elemental silicon, defect pair of an Au substitutional and a N substitutional (AuSi–NSi), charge 0, spin 1, about C3v symmetry, nucleus: Si with 3 Si at 2.34 Å and 1 Au at 2.41 Å, 2.41 Å from the atom with the most spin, mean of 3 alike by DD-PBE0 on HSE06 geometries (remark: the ground state is unsure; the isotropic part lacks core polarization) → A_iso(²⁹Si) -42.9 MHz, anisotropic ²⁹Si hyperfine constant b (A∥ = a + 2b) -14.0 MHz